Calculations on the (1 0 0) face of orthorhombic La2Rh2Pd intermetallic [Immm] (6.9 Å film) with PBEsol yield a workfunction of 3.3 eV. With r2SCAN, we obtain for rhombohedral Zn4STe3 [R3m] a theoretical maximum gap around the Fermi energy of 0.928 eV and a theoretical HOMO-LUMO energy gap ΔEHL of 0.928 eV. With HLE17, we obtain for Ti incorporated on the Ge sublattice in rhombohedral GeAs2Te4 [R-3m] (1 in 4) a theoretical maximum gap around the Fermi energy of 0.233 eV and a theoretical HOMO-LUMO energy gap ΔEHL of 0.000 eV. Calculations on YTl2InBr6 [R3] with DSH yield a theoretical maximum gap around the Fermi energy of 4.627 eV and a theoretical HOMO-LUMO energy gap ΔEHL of 4.627 eV. With HSE06+D3(BJ), we obtain for Y incorporated on the Pt sublattice in sudovikovite (platinum diselenide) (1 in 9) an electronic density of states near the Fermi level (within about 0.4 eV) of 0.197 states/eV per atom. Calculations on a rhombohedral Pb2STe(11-20) slab [R3m] (8.5 Å film) with r²SCAN+rVV10+SOC yield a conduction band minimum below the vacuum level of 3.6 eV. Calculations on a rhombohedral VZrCN(11-20) slab [R-3m] (4.6 Å film) with r2SCAN yield an average nearest-neighbor distance of 2.046 Å, an extent of the slab's atomic coordinates along the surface normal of 3.123 Å and a shortest interatomic distance of 1.930 Å. With PBEsol, we obtain for a rhombohedral lead metastannate(11-20) slab [R-3c] (5.8 Å film) a surface energy γ of 0.4 J/m². Calculations on As incorporated on the Sb sublattice (site 5 of 6) in monoclinic Ga5AlSb6 (gallium aluminum antimonide) [Pm] (1 in 12) with r2SCAN yield a cell parameter a of 7.479 Å, a b lattice parameter of 4.319 Å, a unit-cell parameter c of 10.55 Å, a mean distance between the dopant and its 4 nearest neighbours of 2.526 Å and a volume change per atom of -1.807 %. Calculations on the (0 0 1) face of monoclinic potassium hexabromoosmate(IV) [C2/m] (5.9 Å film) with vdW-DF-C09 yield an electronic density of states near the Fermi level (within about 0.2 eV) of 0.666 states/eV per atom, a spin polarization ratio near the Fermi energy of -99.74 % and a largest single-site spin moment (m_max) of 1.311 μ_B. Calculations on Cd substituting for Al (next to 6 Ca and 3 Mg) in CaMgAl [P-62m] (1 in 9) with r2SCAN (remark: doubtful: the k-mesh, or the interpolation on it, may be too coarse) yield a cell parameter a of 7.763 Å and a unit-cell parameter c of 4.468 Å. With PET-OMat-S (machine-learned potential), we obtain for rhombohedral La2Rh intermetallic [R-3m] a lowest zone-center optical phonon frequency (negative if imaginary) of 69.25 cm⁻¹.